HfRu3B (Pm-3m) by DFT (PBEsol) => lowest q = 0 optical phonon frequency ν_opt (minus sign if imaginary) 133.5 1/cm
hexagonal Zr2Hf (P6/mmm), biaxial ε∥ = -0.5%, (0001) plane by AM05 => lowest q = 0 optical phonon frequency ν_opt (minus sign if imaginary) 88.81 1/cm